Computed values

Task: estimate the HISS result for Cu₂CdTiS₂Se₂ (space group #42).
Answer: computed Eg^dir 2.185 eV

Q: What does WC give for Mn5Si (space group R32)?
A: The volume per atom is 10.7 Å^3/atom.